[rev-vdW-DF2] c-[C(CCH)CHCHCHCHCH]* + O* → c-[C(CCH)CCHCHCHCH]* + OH* on Mo(110): C-H distance in the transition state (breaking bond) = 1.64 Å, H-O distance in the transition state (forming bond) = 1.16 Å, magnitude of the transition state's imaginary frequency (rigid slab) = 1148 cm-1, net Bader charge on the adsorbate in the transition state = -2.85 e, zero-point correction to the forward barrier = -0.13 eV